Task: estimate the DFT-HSE06 result for PdAl intermetallic (Pmmn) (cell parameters taken from NiAl).
Answer: min. optical phonon freq. at Γ (imag. as negative) 119.2 cm⁻¹

Task: estimate the PET-OMAD-S+D3(BJ) (machine-learned potential) result for VOCl2Br (C2/m) (on the lattice of TaOCl2Br).
Answer: min. optical phonon freq. at Γ (imag. as negative) -631.1 cm⁻¹

Task: estimate the DFT-r2SCAN result for Pt2Mo-type VNi2 (+1% strain applied along the [001] axis).
Answer: min. optical phonon freq. at Γ (imag. as negative) 191.7 cm⁻¹

Task: estimate the HSE12 result for SrGa3Al4 intermetallic (P4/mmm).
Answer: min. optical phonon freq. at Γ (imag. as negative) 58.54 cm⁻¹